compound; symmetry; system; method; mean outward shift of the defect site's first shell of neighbours [Å]; largest shift of a host atom [Å]
MgY2O4; Imma; neutral Mg-on-Y antisite defect (Mg_Y) (6-fold site), 28-atom cell; DFT-r2SCAN; -0.079; 0.108
La3AgAl3Ge2; P31m; neutral Ag-on-Al antisite defect (Ag_Al), 27-atom cell; DFT-r2SCAN; 0.034; 0.100
Cd3Zn4Te7; R3m; neutral Te-site vacancy (V_Te) (site 6 of 7), 42-atom cell; DFT-r2SCAN; -0.422; 0.706
NbCo2Pt; P4/mmm; neutral Nb-on-Pt antisite defect (Nb_Pt), 32-atom cell; DFT-r2SCAN; 0.024; 0.043
Cd2Zn4S3Se3; Pmm2; neutral Se-site vacancy (V_Se) (site 2 of 3), 24-atom cell; DFT-r2SCAN; -0.216; 0.929
InGa4AlSb6; Pm; neutral Al-on-Sb antisite defect (Al_Sb) (site 5 of 6), 24-atom cell; DFT-r2SCAN; -0.118; 0.135
Ca6MoO8; Fm-3m; neutral O-site vacancy (V_O) (6-fold site), 30-atom cell; DFT-PBEsol; 0.047; 0.057
Au7CuSn8; P-3m1; neutral Au-on-Sn antisite (site 3 of 4), 48-atom cell; DFT-r2SCAN; -0.015; 0.058
Pt5NiAl9; P3m1; neutral Al-site vacancy (V_Al) (site 8 of 9), 45-atom cell; DFT-r2SCAN; -0.040; 0.154
ordered InGa0.5Al0.5O3; P1; neutral O-site vacancy (V_O) (next to 2 Al and 1 In), 30-atom cell; DFT-r2SCAN; -0.010; 0.534
BiSb5Se3Te6; P3m1; neutral Bi-on-Se antisite (next to 6 Sb), 45-atom cell; r2SCAN+D3(BJ); 0.067; 0.128
Hf2TiInC; P4/mmm; neutral Ti-on-In antisite defect (Ti_In), 30-atom cell; DFT-r2SCAN; -0.055; 0.202